Pnma Ni2Ge(101) on I41/amd Zr9S2(101) | r²SCAN+rVV10 | work of separation W<sub>sep</sub> 3.88 J m-2 | d<sub>min</sub> (film–substrate) 2.30 Å | contact potential difference Φ(film) − Φ(substrate) 1.39 eV
Na<sub>2</sub>S(111)/Si(110) interface, coincidence cell 4 | r²SCAN+rVV10 | work of separation W<sub>sep</sub> 0.288 J m-2 | d<sub>min</sub> (film–substrate) 2.95 Å | dipole potential step across the interface -1.30 eV